We ran PBEsol on HSE06 geometries on a vacancy of C in 4H-SiC (P63mc) (4H polytype, charge -1, spin 1/2, on the quasi-cubic site of C, about Cs symmetry, nucleus: C with 4 Si at 1.86 to 1.89 Å, 3.73 Å from the atom with the most spin, mean of 2 alike) and found that its isotropic ¹³C hyperfine coupling a is 1.37 MHz, its axial ¹³C hyperfine coupling b (A∥ = a + 2b) is 1.09 MHz and its net spin on the atom (in its Voronoi cell) is 0.010 electrons.